First-principles data

According to PBEsol, HfCu2 [P6/mmm] (+0.75% biaxial strain in the (0001) plane) has a lowest optical phonon at the zone centre (negative if imaginary) of 116.9 cm⁻¹.
At the SCAN level, Pd3Al [Pm-3m, #221] shows a volume of 14.3 Å³ per atom.
At the optB86b-vdW level, NbIrSn [F-43m] (-0.8% biaxial strain in the (001) plane) shows an energy relative to the unstrained cell of 2.201 meV/atom and a mean in-plane stress, positive in tension of -2.164 GPa.
At the LDA level, Ca3MgCu2 [P4/mmm, #123] (+1% (100) biaxial strain) shows a density of states within about 0.2 eV of the Fermi level of 0.817 states/eV per atom, an energy relative to the unstrained cell of 0.970 meV/atom and a mean in-plane stress, positive in tension of 0.664 GPa.
According to mBJ, yttrium(III) selenide (Y2Se3) [C2/m, #12] has a computed band gap of 1.92 eV.
According to r2SCAN, GaB2NAs2 [P3m1, #156] has a volume of 13.1 Å³ per atom.
According to HSE06, AgCd2AlTe4 [I-42m] (at 1.5 GPa) (remark: without LO-TO splitting) has a highest zone-center phonon of 316 cm⁻¹.
At the r2SCAN level, Sc2Au4ZnGa [P4/mmm] (on the lattice of Sc2Rh4ZnGa) shows a mean distance to the nearest neighbour of 2.674 Å and a mean distance from the Au site to its 8 nearest neighbours of 2.678 Å.
According to PET-MAD-S 1.6+D3(BJ) (machine-learned potential), ZrSnSSe3 [P3m1] (at 1.5 GPa) has a volume of 24.2 Å³ per atom.
According to r2SCAN, Sr2AlNbO6 [Fm-3m] (+4.5% uniaxial strain along [111]) has a mean electronic relative permittivity of 4.250, a long-wavelength refractive index (mean over directions) of 2.062 and a birefringence (extraordinary less ordinary index) of 0.030.
At the PBEsol level, AuRhO2 [R-3m, #166] shows a formation energy of -0.53 eV per atom.
According to r2SCAN, delafossite LaCuO2 [R-3m] (+3% uniaxial strain along [11-20], other dimensions held) has an energy relative to the unstrained cell of 7.865 meV/atom and a uniaxial stress, positive in tension of 4.519 GPa.
According to LDA, HfSn2S2Se4 [P3m1, #156] (remark: doubtful: it includes the strain energy of another functional's geometry) has a formation energy of -0.78 eV per atom.
At the PBEsol level, ScInW2O8 [P-3m1, #164] shows an electron effective mass of 1.18 electron masses.
According to PBEsol, NbVW [P-3m1] has a density of states within about 0.2 eV of the Fermi level of 1.089 states/eV per atom.
At the PBEsol level, Ca4PtPd [C2/m, #12] shows a density of states within about 0.2 eV of the Fermi level of 0.410 states/eV per atom, a shear modulus (Hill average) of 6.85 GPa, a Young's modulus (Hill average) of 18.65 GPa, a Poisson's ratio (Hill average) of 0.362, a longitudinal speed of sound in a polycrystal of 2.783 km/s and a transverse speed of sound in a polycrystal of 1.294 km/s.
According to PET-MAD-S 1.6 (machine-learned potential), Cd3Zn2Se4Te [Cm, #8] (4 GPa) has a lowest optical phonon at the zone centre (negative if imaginary) of 31.88 cm⁻¹.
According to LDA, Cr5Pb [Cmmm] (remark: doubtful) has a density of states within about 0.2 eV of the Fermi level of 0.819 states/eV per atom, a spin polarisation near the Fermi level of -33.12 % and a largest spin moment on one atom of 1.254 μB.
At the BLYP level, ScRuNiIn [F-43m] shows a density of states within about 0.2 eV of the Fermi level of 0.415 states/eV per atom and a mean Fermi velocity of 3.456 10⁵ m/s.
According to PBEsol, InGa5P3As3 [P3m1] has a volume of 22.2 Å³ per atom.
At the HSE06 level, GaAl2As2P [I-4m2] shows a computed band gap of 2.08 eV.
At the AM05 level, HfSiC2 [Pmc2_1, #26] (-1.2% (001) biaxial strain) shows an energy relative to the unstrained cell of 4.049 meV/atom and a mean in-plane stress, positive in tension of -4.189 GPa.
According to r2SCAN, InAl5P6 [P3m1, #156] has a hole mass (harmonic mean over directions) of 0.413 m_e.
At the r2SCAN level, TiSi2C3 [P3m1, #156] (5 GPa) (remark: without LO-TO splitting) shows a highest zone-center phonon of 916 cm⁻¹.